Calculated properties

crystal & space group & case & theory & remark & result \\
\hline
Sr₄Zr₃O₁₀ in the Ruddlesden-Popper structure & - & (001)-oriented film under -2% biaxial strain, space group P21/c, axes of the ideal Ruddlesden-Popper cell with a ≤ b, single domain, 0 K, constant strain & r²SCAN+rVV10 with PBEsol's Born charges and ε∞ & not checked against measurements; the Ruddlesden-Popper cell can't hold tilts that may lower it & lowest principal static permittivity 22.6; middle principal static permittivity 29.8; highest principal static permittivity 32.4 \\
elementary step Ta(CH₃)* → Ta(CH₂)* + H* on the N-terminated (10-11) surface of ε-phase TaN & - & - & optB88-vdW//rev-vdW-DF2 & this method puts whole depositions too far uphill & reaction energy (each species adsorbed separately) -0.54 eV \\
reconstructed adsorbate-free β-Si₃N₄(0001) & - & one impact of a neutral 25 eV Br atom, along the surface normal, targeted 0.1 Å off the highest Si atom, path 0.10 Å from Si (0.6 Å below the top) and 1.66 Å from N (at the top), 0 K slab, depth zero at the host's highest atom, positive downward & r²SCAN molecular dynamics & one trajectory, not a mean & kinetic energy of the slab (at 68.2 fs) 5.99 eV; kinetic energy of the slab (at 106.8 fs) 5.91 eV; kinetic energy of the slab (at 136.5 fs) 7.37 eV; kinetic energy of the slab (at 164.2 fs) 9.62 eV; kinetic energy of the slab (at 228.3 fs) 7.37 eV; kinetic energy of the slab (at 269.9 fs) 5.67 eV \\
otherwise H-covered 4H-SiC(0001) & - & reaction Si2H6(g) → SiH3* + SiH3* (dissociative adsorption) at two neighbouring top atoms (bare Si and bare Si), 0.98 nm² cell & r²SCAN+rVV10 & not checked against measurements; its electronic state is in doubt & reaction energy (from the separated reactants to the product) -2.79 eV \\
tetragonal MoSi₂(110) ∥ wurtzite AlN(000-1) (N-terminated) coincidence interface with B on an Si site & - & 0.71 nm² of interface per solute atom, surface cell ratio 4:9, relative rotation 0.1°, residual AlN strain -2.8% / -3.1% & PBEsol & not checked against measurements; an idealized interface, with no sites tried inside the AlN & segregation energy from a substitutional site in bulk MoSi2 (negative if bound) (most stable site) -0.55 eV \\
tetragonal SrTiO3 & I4/mcm & vacancy of Ti, net spin 0 μB at charge 0 and 1 μB at charge -1, in a metastable form at charge 0 & r2SCAN & a lower electronic state was found; one charge is never the lowest (negative U); one charge would lose its carrier to a band; depends on the cell's size; may include a distortion of the host itself & mass-weighted displacement ΔQ between the charge states (0/-1) 3.14 amu^½ Å; largest displacement of an atom between the charge states (0/-1) 0.44 Å \\
bare TiN(100) & - & C atom (bonded to H, 2 C and Hf; one of 10 alike) of intact adsorbed HfCp2Cl2, coverage 0.86 per nm² & r²SCAN ΔSCF on r²SCAN+rVV10 geometries & not checked against measurements & initial-state part of the C 1s shift (relative to C bonded to H, 2 C and Hf in gaseous HfCp2Cl2, after adding the adsorbate-free surface's work function) -0.05 eV \\
OH-terminated amorphous HfO₂ (6.7 OH nm⁻²) & - & C atom (bonded to N and 3 C) of intact adsorbed tBuNH2, adsorption density 0.84 nm⁻² & r²SCAN ΔSCF on r²SCAN+rVV10 geometries & not checked against measurements; one small patch, and a learned potential made the glass & core-level C 1s binding-energy shift (relative to C bonded to N and 3 C in gaseous tBuNH2) -0.46 eV; initial-state part of the C 1s shift (relative to C bonded to N and 3 C in gaseous tBuNH2) 0.68 eV; final-state (screening) part of the C 1s shift (relative to C bonded to N and 3 C in gaseous tBuNH2) -1.14 eV \\
reaction Al(Cp)* → Al* + (Cp)* on Al-terminated D023-ZrAl3(110) & - & - & r²SCAN+rVV10//rev-vdW-DF2 & the same calculation in rev-vdW-DF2 missed its lab check & activation barrier from the adsorbed reactant 0.73 eV; energy of the transition state relative to the gas-phase reactant -1.39 eV \\
copper & Fm-3m, #225 & solute element Ga at the (111)-oriented free surface, surface: vicinal (332) (unreconstructed), step: B (close-packed, triangular microfacet), terrace width: 11.7 Å, line density: 1 Ga/7.6 Å of step, site: substitutional Ga_Cu (top layer, mid-terrace) & PBEsol & converged only to about 0.04 eV & change in the work function from the clean surface's -0.01 eV \\
amorphous SiO2 with 4.1 F per nm² & - & ligand transfer F* + SOCl2 → Cl* + SOFCl, which hands Cl to a top Si atom (originally bonded to 3 O and 1 F), 1.45 nm² cell & transition-state theory on r²SCAN+rVV10 & this method missed its lab check on barriers; one patch of a glass that a learned potential made; the surface is metastable, as it has a lower form & log10 of the rate of crossing the barrier in s⁻¹ (from the gas at 1 Torr, per free site, 150 °C) -21.3; log10 of the rate of crossing the barrier in s⁻¹ (from the gas at 1 Torr, per free site, 250 °C) -17.0; log10 of the rate of crossing the barrier in s⁻¹ (from the gas at 1 Torr, per free site, 350 °C) -14.1; log10 of the rate constant of crossing the barrier in s⁻¹ (from the adsorbed state, 150 °C) -15.1; log10 of the rate constant of crossing the barrier in s⁻¹ (from the adsorbed state, 250 °C) -9.9; log10 of the rate constant of crossing the barrier in s⁻¹ (from the adsorbed state, 350 °C) -6.4 \\
atomic N adsorbed on bare anatase TiO2(001) & - & 0.78/nm² coverage & ωB97M-V//r²SCAN+rVV10 & not checked against measurements; the real surface's reconstruction is left out; the surface is metastable, as it has a lower form; a bond of the surface opens & adsorption energy (negative if bound) -2.52 eV; adsorption energy (against half a free N2 molecule) 2.49 eV \\
aluminum nitride & - & Al-site Na, charge +2, spin 1, about C3v symmetry, nucleus: N with 4 Al at 1.86 to 1.90 Å, 2.86 Å from the atom with the most spin, mean of 6 alike & r²SCAN on HSE06 geometries & the ground state is unsure; may be spin-contaminated; in a test radical the isotropic part was over 25% off the all-electron value & isotropic ¹⁴N hyperfine coupling a 2.33 MHz; axial ¹⁴N hyperfine coupling b (A∥ = a + 2b) 1.69 MHz \\
low-density a-InGaZnO₄ (ρ = 5.53 g/cm³) & - & Ga atom (bonded to 4 O; 3.88 Å from the defect) at an O vacancy holding two H (charge 0; as two H on metals; the missing O was bonded to 3 In and 1 Ga; nearest metals Ga at 1.9 Å, In at 2.3 Å, In at 2.4 Å, In at 2.8 Å and Zn at 3.3 Å) & HSE06 on r²SCAN geometries & such values missed their lab check; a learned potential made the glass; includes a lasting rearrangement of the glass & quadrupole coupling C_Q of ⁷¹Ga 21.9 MHz \\
gaseous Fe(CO)3(PF3) & - & name: tricarbonyl(trifluorophosphine)iron & ωB97M-V//ωB97X-D3(BJ) & - & Fe 3d share of the extra electron's orbital in the relaxed anion 52 %; C 2p share of the extra electron's orbital in the relaxed anion 22 %; O 2p share of the extra electron's orbital in the relaxed anion 15 %; share of the extra electron's orbital in the relaxed anion that lies outside the free atoms' occupied shells 4 %; root-mean-square radius of the extra electron's orbital in the relaxed anion 1.6 Å \\
vacant O site near the boundary between non-crystalline HfO₂ and non-crystalline Al₂O₃ & - & at a depth of 5.0 Å in amorphous Al₂O₃ from interface 1 & TASK & one site in one model; the defect moves or rebonds away from this site; an unsure charge correction; a lower structure may be missing; the same calculation in HSE06 missed its lab check & transition level above valence band of amorphous HfO2 (+2/0) 3.42 eV \\